Simulation summary

With DFT-PBEsol, we obtain for a neutral vacancy on the Sc sublattice in ordered ScP0.5As0.5 (P63/mmc, hexagonal) (32-atom simulation cell, with respect to the elemental phases) an E_f of 5.75 eV. With PET-OMAD-S (machine-learned potential), we obtain for the MgTiAu4 (101) surface (P4/mmm, tetragonal) (12.7 Å slab) a surface energy σ of 1.65 J/m^2. Calculations on the Mg2Ga (10-10) surface (P-62m, hexagonal) (13.4 Å slab) with r2SCAN+SOC yield a calculated Eg of 0.00 eV. Calculations on a slab cut parallel to the (001) plane of VPd (~12 Å thick, outermost Pd replaced by Ni) with DFT (LDA) yield an electron work function of 5.16 eV. Calculations on Mg substituting for Al in NbRu2Al (Fm-3m) (1 in 8) with BEEF-vdW (remark: doubtful: it includes the strain energy of another functional's geometry) yield a substitution energy E_sub of 1.51 eV. Calculations on the (100) surface of MoPt4 (I4/m) (12.4 Å film) with GAM yield a mean density of states in a window of roughly ±0.2 eV centred on EF of 0.805 states/eV per atom. Calculations on YRhAu2 (I-4m2, tetragonal) with DFT-PBEsol yield a heat of formation of -0.63 eV per atom. Calculations on Pb substituting for Al (4-fold site) in Sr2Pt4Al3Si (C222, orthorhombic) (substitution level 1/9) with DFT-r2SCAN yield a mean density of states in a window of roughly ±0.4 eV centred on EF of 0.424 states/eV per atom. With DFT-r2SCAN, we obtain for ZrVMo2N4 (P2/m, monoclinic) a mean density of states in a window of roughly ±0.4 eV centred on EF of 0.448 states/eV per atom. Calculations on Sn2Ge2S6SeTe (Cm, monoclinic) with DFT-PBEsol yield an average nearest-neighbor distance around Sn (CN = 6) of 2.606 Å and an average nearest-neighbor distance around Ge (CN = 6) of 2.517 Å. Calculations on Te substituting for Nb in ferroelectric LiNbO3 (Te doping level: 25%) with DD-RSH-CAM (remark: doubtful: the moment doesn't fit the electron count, so bands are partly filled on this k-mesh) yield a calculated largest energy gap near the Fermi level of 2.987 eV, a calculated energy of the lowest unoccupied state relative to the highest occupied state of 0.000 eV, a total spin moment per cell of 0.778 μ_B and a maximum atom-resolved spin moment of 0.199 μ_B. Measurements on undoped LiNbO3 (R3c) find a band gap of 4.0 eV (approximate). With HSE12, we obtain for Au substituting for Cu in RuCo5Cu2 (P-6m2) (25% Au) (remark: doubtful: the cells may be in different spin or electronic states, so their differences needn't come from the stated change) a mean density of states in a window of roughly ±0.4 eV centred on EF of 0.290 states/eV per atom, a spin polarization near the Fermi level of -17.88 %, a total spin moment per cell of 23.79 μ_B and a maximum atom-resolved spin moment of 2.362 μ_B. With DFT-HSE06, we obtain for Ca2PoTe (P4/mmm, tetragonal) a G_Hill of 23.80 GPa, an isotropic Young's modulus in the Voigt–Reuss–Hill (VRH) scheme of 58.81 GPa, a CaPo–CaTe mixing energy (Fm-3m endmembers as reference) of 5.382 meV atom⁻¹, a Poisson's ratio (Hill) of 0.236, a longitudinal acoustic velocity (polycrystalline average) of 3.662 km s⁻¹ and a polycrystalline shear wave velocity of 2.154 km s⁻¹. With DFT-HSE06, we obtain for Hf substituting for Zr in Zr2AuGe2 (P4/mbm) (1 in 12) a substitution energy E_sub of 0.44 eV. Calculations on a neutral P self-interstitial in MgCu2P2O8 (P1, triclinic) (26-atom supercell) with r2SCANh (remark: doubtful: the moment doesn't fit the electron count, so bands are partly filled on this k-mesh) yield a calculated largest energy gap near the Fermi level of 2.050 eV, a calculated energy of the lowest unoccupied state relative to the highest occupied state of 0.000 eV, a total spin moment per cell of 1.5 μ_B and a maximum atom-resolved spin moment of 0.582 μ_B. Calculations on a neutral vacancy on the P sublattice in Zr2CuP (Amm2, orthorhombic) (28-atom simulation cell, with respect to the elemental phases) with MACE-MPA-0 (machine-learned potential) yield an E_f of 4.16 eV. Calculations on a neutral vacancy on the O sublattice (site 1 of 2) in Tl2Cr2PbO8 (R-3m, rhombohedral) (26-atom simulation cell, with respect to the elemental phases) with DFT (LDA) (remark: doubtful: it includes the strain energy of another functional's geometry) yield an E_f of 4.31 eV. Calculations on a neutral vacancy on the Fr sublattice (12-fold site) in Fr3IrF6 (Fm-3m, cubic) (40-atom supercell) with DFT-r2SCAN yield an average outward displacement of the defect's nearest neighbors of 0.285 Å and a maximum host-atom displacement of 0.312 Å. With r2SCAN+D3(BJ), we obtain for a sheet of SrMgBiI (R-3m) (1 layer) a cleaving energy of 0.17 J/m^2. Calculations on the Ga2Al3As3Sb2 (100) surface (Imm2, orthorhombic) (6.2 Å slab) with MS-B86bl (remark: doubtful: it includes the strain energy of another functional's geometry) yield a surface energy σ of 0.63 J/m^2. With r2SCAN-L, we obtain for Zr3CoNiSi3 (Amm2) a mean density of states in a window of roughly ±0.4 eV centred on EF of 0.698 states/eV per atom. Calculations on a neutral Ni antisite on the Sc site in ScNi2P2 (I4/mmm, tetragonal) (25-atom supercell) with DFT-PBEsol yield a mean density of states in a window of roughly ±0.4 eV centred on EF of 0.444 states/eV per atom. Calculations on Bi substituting for Sb in La6RhSb2 (P31m, trigonal) (substitution level 1/6) with DFT-HSE06 (remark: doubtful: it includes the strain energy of another functional's geometry) yield a substitution energy E_sub of 0.47 eV. Calculations on N substituting for O in RaB2SnO6 (R-3, rhombohedral) (substitution level 1/18) with DFT-r2SCAN (remark: doubtful: the cell isn't fully relaxed) yield a substitution energy E_sub of 4.80 eV.